DFT results

According to r2SCAN+rVV10 + transition-state theory with a kT/h prefactor, a regular Ge-O bond near the interface of GeO2 on Ge(001) (1.4 Å into the amorphous GeO2 from interface 1, total charge 0, reaction: Ge-O + HF → Ge-F + H-O) (remark: one path at one site in one model; may include a change elsewhere in the stack; the bonds that change differ from those named; more than one step, with one saddle converged; the reactants have a lower arrangement; not checked against measurements) has a common logarithm of the forward rate coefficient in s⁻¹, with zero-point correction, at 125 °C of 7.3 and a common logarithm of the forward rate coefficient in s⁻¹, with zero-point correction, at 400 °C of 9.8.
At the ωB97M-V/SMD//B3LYP-D4 with no outer waters and a literature proton hydration energy level, the aqueous-phase deprotonation [Fe(NH3)(H2O)5]²⁺ → [Fe(NH3)(OH)(H2O)3]⁺ + H⁺ + H2O (remark: this method missed its lab check; the method's mean absolute error on like measurements is 4.1 log units) shows an acid dissociation exponent at 25 °C of 7.4 and a ΔG° of reaction at 25 °C of 42.2 kJ mol⁻¹.
According to B3LYP-D4/C-PCM with no outer waters, the aqueous [AsO(OH)2]⁻ ion (trigonal-pyramidal shape, multiplicity 1) has an As–oxo bond length of 1.701 Å and an As–OH distance of 1.879 Å.
At the HSE06 ΔSCF on r2SCAN geometries level, a metal with a share of the trapped electrons at an O vacancy holding one H (charge -1; with two electrons trapped on metals) in amorphous InGaZnO4 with a low mass density of 5.24 g cm⁻³ (remark: not checked against measurements; a learned potential made the glass; some sites may ionize in a larger cell; most sites are probably less stable than at charge +1) shows a Ga 2p ΔBE spread (1σ over the 7 selected sites that are Ga) of 0.30 eV and a Zn 2p ΔBE spread (1σ over the 8 selected sites that are Zn) of 0.34 eV.
At the r2SCAN level, an antimony dopant on a zirconium site in baddeleyite (ZrO2) (charge -1, atom: O with 3 Zr at 2.12 to 2.20 Å and 1 Sb at 2.60 Å, 2.6 Å from the defect) shows a net Bader charge on O in the ground state of -1.33 e and a Δq_Bader(O) relative to the pristine bulk of 0.03 e.
According to r2SCAN ΔSCF, a carbon vacancy defect in 4H-SiC (4H polytype, charge -2, on the C site with 4 Si at 1.89 Å, atom: C with 4 Si at 1.85 to 2.14 Å, 3.0 Å from the defect) (remark: such values missed their lab check) has a carbon 1s core-electron binding energy minus its value at the same site in the defect-free lattice of -1.33 eV, a C 1s core-level shift with respect to the site-averaged pristine bulk value of -1.31 eV, an initial-state C 1s binding-energy shift with respect to the corresponding site in the pristine crystal of -1.08 eV and a core-hole screening component of the carbon 1s XPS chemical shift vs. the same crystallographic site in the defect-free crystal of -0.25 eV.
At the r2SCAN on r2SCAN+rVV10 geometries level, a surface F atom (bonded to 2 Y; level with the surface's top heavy atom; one of 2 alike) of fluorinated (111) face of bixbyite-structured Y2O3 carrying 3.1 bridging fluorine atoms per square nanometer shows a F Bader charge (ground state) of -0.86 e and a F Bader charge (core-hole state, incl. hole charge) of -0.03 e.
At the scalar-relativistic r2SCAN level, a pair of neutral V and Cu atoms in vacuum (lowest-lying state found, central collision (b = 0), energy in the centre-of-mass frame) (remark: not checked against measurements) shows a closest-approach distance at 1000 eV of 0.518 Å and a closest-approach distance at 3000 eV of 0.3594 Å.
According to r2SCAN-D4//ωB97X-D3(BJ), the gas-phase dissociative electron attachment e⁻ + GaMe2Cl → GaMeCl + CH3⁻ (remark: not checked against measurements) has a minimum energy thermochemically required for the reaction at 0 K of 3.07 eV.
At the HSE06-D3(BJ)//r2SCAN+rVV10 level, the reaction O-H* + O-AlEt2* → (O)2AlEt* + C2H6 (later ligand exchange; following O-H* + AlEt3 → O-AlEt2* + C2H6; the grafted Al is bonded to one O and one OH of the surface) on amorphous SiO2 surface with an OH density of 4.1 nm⁻² (slab model with a 1.45 nm² lateral cell) (remark: not checked against measurements; one patch of a glass that a learned potential made) shows an energy change of reaction, final state = separated products of -0.61 eV, a ΔEr to the adsorbed product state, prior to desorption of -1.13 eV and an energy cost of desorbing the gaseous product from the surface of 0.53 eV.
According to LDA, Sc-doped layered hexagonal AlN (16.7% of cation sites, layers held flat) (Al40Sc8N48 SQS supercell, one configuration, coherent with wurtzite (0001) at +1% biaxial strain) (remark: not checked against measurements) has a unit-cell edge length a of 3.194 Å and a cell parameter c of 4.338 Å.
At the DD-PBE0 level, one Cl atom replacing one O atom in a-In2O3 (4-fold O site, pre-defect In–O distances 2.12/2.15/2.17/2.47 Å) (remark: a learned potential made the glass; not checked against measurements; one site in one model) shows an incorporation energy of ½Cl2 into the O vacancy (initial charge 0, final charge +1, Fermi energy at the CBM, negative if exothermic) of -1.79 eV and an incorporation energy of ½Cl2 into the O vacancy (initial charge +2, final charge +1, Fermi energy at the CBM, negative if exothermic) of -1.56 eV.
At the PBEsol on r2SCAN geometries level, an extra La atom in amorphous Ti37Al27C36 (relaxed from the largest voids, mean over sites) (remark: not checked against measurements; a learned potential made the glass) shows a solution energy with respect to elemental bulk La of 0.17 eV.
According to one-shot HSE06 on r2SCAN+rVV10 orbitals and geometries, a vacuum-separated Hf0.5Zr0.5O2 (110) slab containing 7 cation planes and constructed from the tetragonal structure (space group P42/nmc) (3.6 x 3.6 x 5.2 Å reference cell for hkl, interleaved Hf and Zr planes, uncovered surfaces) (remark: not checked against measurements; the film left that phase as it relaxed, and what it became depends on the search) has a surface excess energy per unit area relative to the parent crystal, averaged over both sides of 1.108 J/m2 and an energy with respect to the bulk monoclinic (P21/c) phase of 384.9 meV per cation.
According to PBEsol, wurtzite AlN with Hf on 6.25% of the cation sites and compensating vacancies on 2.08% of the cation sites ((0001) film at +1% biaxial strain, one quasi-random Al44Hf3N48 cell) (remark: not checked against measurements) has a unit-cell edge length a of 3.179 Å and a cell parameter c of 4.963 Å.
According to PBEsol, Mo1 Si2 (#139) (C11b-type, [001] compression, transverse and shear stresses relaxed) has a true compressive stress at 12% compression of 89.9 GPa, a true compressive stress at 14% compression of 108.6 GPa and a true compressive stress at 16% compression of 127.3 GPa.
At the LC-ωPBE-D3(BJ)/SMD//B3LYP-D4 level, the aqueous cleavage of the Si-N bond of Si(NH2)2-NH in the ring Si(NH2)2NH(SiH2NH) (a cluster model of silicon nitride) by OH⁻ (3 further explicit waters, etchant at 1 mol/L, associative path) (remark: this method missed its lab check; the change with temperature is unreliable; ωB97M-V's Si-N barriers are far below those from measured etch rates) shows a log₁₀(k_TST/s⁻¹) per bond (80 °C, [etchant] = 1 M) of 2.2.
At the ωB97M-V//ωB97X-D3(BJ) level, gaseous Ni(CO)2 (name: dicarbonylnickel) (remark: not checked against measurements; the double hybrid and the other functionals disagree) shows a vertical electron affinity of 0.27 eV, an adiabatic electron affinity (AEA) of 0.46 eV and a vertical detachment energy (VDE) of the anion of 0.64 eV.
At the r2SCAN+rVV10 level, Zn and Hf co-doped wurtzite AlN (8.33% and 8.33% of cation sites, respectively) ((0001) epitaxial film, -2% biaxial strain, alloy modeled by one Al40Zn4Hf4N48 SQS) shows an effective CN of N of 3.9 and a mean bond distance of N to its bonded neighbours of 1.893 Å.
At the HSE06 on r2SCAN geometries level, an O atom (bonded to 4 Zn; 3.26 Å from the defect) at an O vacancy holding one H (charge +1; as H on metal; the missing O was bonded to 4 Zn; nearest metals Zn at 1.8 Å, Zn at 1.9 Å, Zn at 1.9 Å, Zn at 2.7 Å and Ga at 3.8 Å) in amorphous Ga-Zn oxide (Ga:Zn = 1:5) (remark: such values missed their lab check; a learned potential made the glass) shows a ¹⁷O quadrupole coupling C_Q (eQV_zz/h) of 5.35 MHz.
According to r2SCAN+rVV10, the etch step (*Si)2(*SiH)SiH + F2(g) → (*Si)2SiHF + *SiHF (F2 breaking the Si-Si dimer bond; doped with P; P in place of a subsurface Si, two bonds from the site) on Si(100)-(2×1):H with one H on each dimer atom (periodic surface cell, 1.18 nm² in area) (remark: not checked against measurements) has an energy of reaction, separated reactants to product of -7.69 eV.
At the ωB97M-V//r2SCAN+rVV10 level, the reaction Si3H8(g) + H* → SiH3* + Si2H6(g) (exchange with a surface group; the molecule's Si atom gives one of its own H atoms to the leaving group, and takes the surface's) at a surface Si atom on H-terminated Si0.75Ge0.25(001)-(2×1), pseudomorphically strained to Si (−1.0%) (slab model with a 2.36 nm² lateral cell) (remark: not checked against measurements; one random arrangement of the alloy) shows a pre-reaction adsorption energy, negative when bound of -0.61 eV, an overall reaction energy, from separated reactants to separated products of -0.27 eV, an energy of reaction from isolated reactants to adsorbed products, before any product desorbs of -0.61 eV and an energy cost of desorbing the gaseous product from the surface of 0.35 eV.
According to rev-vdW-DF2, the O-transfer step from adsorbed RuOF2 to the Ru(0001) surface, RuOF2* → RuF2* + O* (remark: this method missed its lab check; further bonds break past the saddle) has an energy barrier for the surface reaction from the adsorbed initial state of 0.36 eV and a transition-state energy relative to the gas-phase reactant of -3.86 eV.
At the PBE0-D3(BJ)/SMD//B3LYP-D4 level, the cleavage of the Si–O bond by H3PO4 in water for the SiF3-OSi(OH)3 cluster model of SiO2 (1 M etchant, 3 more waters treated explicitly, associative channel) (remark: this method missed its lab check; in ωB97M-V/SMD it lies below a neighboring minimum, so is no barrier from that side) shows a ΔG‡ for H transfer via TS3 measured from the separated reactants at 25 °C of 20.1 kJ mol⁻¹.